Calculated properties

With GGA-PBEsol, we obtain for SrMg<sub>4</sub>AsP<sub>7</sub> in P1 a longitudinal speed of sound in a polycrystal of 5.964 km/s, a transverse speed of sound in a polycrystal of 3.495 km/s and an elastic Debye temperature of 427.2 K.